DFT results

When Cu4HgSn [F-43m] is calculated with r²SCAN, the ρ_calc is 10.75 g/cm³, the signed distance to the hull of all other phases (positive above) is 108 meV/atom, the cohesive energy per atom is 3.11 eV/atom and the N(E_F) is 0.25 per eV per atom.

When LuSc5Au6Sb8 [P1] is calculated with r2SCAN+rVV10, the ρ_calc is 9.54 g/cm³, the signed distance to the hull of all other phases (positive above) is 36 meV/atom and the cohesive energy per atom is 4.25 eV/atom.

When LiSnS [C2/m] is calculated with r²SCAN, the ρ_calc is 3.41 g/cm³, the signed distance to the hull of all other phases (positive above) is 91 meV/atom and the cohesive energy per atom is 3.42 eV/atom.

When KYHf3CN4 [R3m] is calculated with r²SCAN, the ρ_calc is 8.80 g/cm³, the signed distance to the hull of all other phases (positive above) is 89 meV/atom and the cohesive energy per atom is 6.59 eV/atom.

We ran r²SCAN on K2Ba2Bi2WTeO12 [P2/m] and found that its ρ_calc is 6.95 g/cm³ and its cohesive energy per atom is 4.79 eV/atom.

We ran r²SCAN on MgCu4Sb2 [P4/mmm] and found that its ρ_calc is 7.19 g/cm³, its signed distance to the hull of all other phases (positive above) is 200 meV/atom, its cohesive energy per atom is 3.14 eV/atom and its N(E_F) is 0.17 per eV per atom.

When BaCeN2 [R-3m] is calculated with r²SCAN, the ρ_calc is 6.77 g/cm³, the signed distance to the hull of all other phases (positive above) is 36 meV/atom and the cohesive energy per atom is 5.14 eV/atom.

When AgPbF3 [Pnma] is calculated with r2SCAN+rVV10, the ρ_calc is 7.29 g/cm³, the signed distance to the hull of all other phases (positive above) is 87 meV/atom and the cohesive energy per atom is 3.72 eV/atom.

When La3Al2I4 [P-3m1] is calculated with r²SCAN, the ρ_calc is 4.84 g/cm³, the signed distance to the hull of all other phases (positive above) is 21 meV/atom, the cohesive energy per atom is 3.97 eV/atom and the N(E_F) is 0.49 per eV per atom.

When Rh2SiSe3 [Pm] is calculated with r2SCAN+rVV10, the ρ_calc is 7.27 g/cm³, the signed distance to the hull of all other phases (positive above) is 25 meV/atom, the cohesive energy per atom is 4.67 eV/atom and the N(E_F) is 0.19 per eV per atom.

When Zr3B2N2 [R3m] is calculated with r²SCAN, the ρ_calc is 6.70 g/cm³, the cohesive energy per atom is 7.05 eV/atom and the N(E_F) is 0.194 per eV per atom.

We ran r²SCAN on CuVF5 [C2/c] and found that its ρ_calc is 4.02 g/cm³, its signed distance to the hull of all other phases (positive above) is 1 meV/atom and its cohesive energy per atom is 4.51 eV/atom.

When indium tribromide (InBr3) [Fddd] is calculated with r²SCAN, the ρ_calc is 4.52 g/cm³, the signed distance to the hull of all other phases (positive above) is -179 meV/atom and the cohesive energy per atom is 2.62 eV/atom. Experiment gives InBr3 (C2/m) a density of 4.74 g/cm³ (298 K) and a cohesive energy of 2.59 eV per atom (heats of formation).

When Ag2Rh4Ir6Sb8Te7Se9 [P3] is calculated with r2SCAN+rVV10, the ρ_calc is 9.41 g/cm³, the signed distance to the hull of all other phases (positive above) is 40 meV/atom, the cohesive energy per atom is 4.31 eV/atom and the N(E_F) is 0.04 per eV per atom.

When ordered Na0.5Li0.5C6 [Immm] is calculated with r²SCAN, the ρ_calc is 2.19 g/cm³, the signed distance to the hull of all other phases (positive above) is 20 meV/atom, the cohesive energy per atom is 6.71 eV/atom and the N(E_F) is 0.18 per eV per atom.

We ran r2SCAN+rVV10 on SrHfAs2 [R-3m] and found that its ρ_calc is 7.11 g/cm³, its signed distance to the hull of all other phases (positive above) is -100 meV/atom, its cohesive energy per atom is 5.04 eV/atom and its N(E_F) is 0.11 per eV per atom.

When Be4B [I4/m] is calculated with r²SCAN, the ρ_calc is 2.08 g/cm³, the signed distance to the hull of all other phases (positive above) is 351 meV/atom, the cohesive energy per atom is 3.95 eV/atom and the N(E_F) is 0.23 per eV per atom. In experiments on Be4B (P4/nmm), the density is 2.1 g/cm³ (pycnometry).

We ran r²SCAN on Fe3Sb [Pmmn] and found that its ρ_calc is 7.08 g/cm³, its signed distance to the hull of all other phases (positive above) is 114 meV/atom, its cohesive energy per atom is 4.02 eV/atom and its N(E_F) is 0.51 per eV per atom.

We ran r2SCAN+rVV10 on BST 50/50 (BaSrTi2O6) [Cm] and found that its ρ_calc is 5.61 g/cm³, its signed distance to the hull of all other phases (positive above) is 2 meV/atom and its cohesive energy per atom is 6.60 eV/atom.

When Sc2Sn3TeO12 [Cmmm] is calculated with r²SCAN, the ρ_calc is 5.90 g/cm³, the signed distance to the hull of all other phases (positive above) is 24 meV/atom and the cohesive energy per atom is 5.27 eV/atom.

When antiperovskite Ba3SnO [Pm-3m] is calculated with r2SCAN+rVV10, the ρ_calc is 5.64 g/cm³, the signed distance to the hull of all other phases (positive above) is -69 meV/atom, the cohesive energy per atom is 4.25 eV/atom and the N(E_F) is 0.02 per eV per atom.

We ran r²SCAN on ZnGa2SiAs4 [I-4] and found that its ρ_calc is 5.00 g/cm³, its signed distance to the hull of all other phases (positive above) is 10 meV/atom and its cohesive energy per atom is 3.27 eV/atom.

We ran r²SCAN on NaGaTe2 [Pmc21] and found that its ρ_calc is 4.16 g/cm³, its signed distance to the hull of all other phases (positive above) is 44 meV/atom and its cohesive energy per atom is 2.80 eV/atom.

When Ag2In2Te3S [C2] is calculated with r2SCAN+rVV10, the ρ_calc is 5.79 g/cm³, the signed distance to the hull of all other phases (positive above) is 22 meV/atom and the cohesive energy per atom is 3.15 eV/atom.